DFT results

compound & space group & theory & volume [Å³/atom] \\
\hline
tetragonal CuVAl & I4mm & r²SCAN & 13.1 \\
orthorhombic Mo3C & Pnma & GGA-PBEsol & 12.6 \\